Crystal & Symmetry & System & Method & Remark & Electron effective mass m* [mₑ] \\
\hline
tetragonal ordered Mg₀.₅Zn₀.₅O & #115 & biaxially strained by -1.2% in the (001) plane & optB88-vdW & - & 0.26 \\
trigonal ordered Ge₀.₁₂₅Si₀.₈₇₅C & #156 & - & DFT (PBE) & - & 0.36 \\
Mg2SnSiO6 & R3 & - & r2SCAN meta-GGA & - & 0.40 \\
orthorhombic CaCdZn₂O₄ & #38 & (010) in-plane biaxial strain of +3%, no out-of-plane cell relaxation & DFT (PBEsol) & - & 0.19 \\
monoclinic ordered Hf₀.₅Zr₀.₅Br₂Cl₂ & #3 & - & DFT-LDA & doubtful & 3.93 \\
rhombohedral ordered ZnGa₀.₅Al₁.₅O₄ & #166 & in the Zn₂InAl₃O₈ lattice & WC & - & 0.29 \\
demicheleite-(Cl) (BiSCl) & #62 & biaxially strained by -0.5% in the (001) plane & PBE+D3(BJ) & - & 0.74 \\
orthorhombic ordered Hg₀.₂₅Zn₀.₇₅S₀.₅Se₀.₅ & #38 & (010) in-plane biaxial strain of +2%, no out-of-plane cell relaxation & DFT (PBEsol) & - & 0.07 \\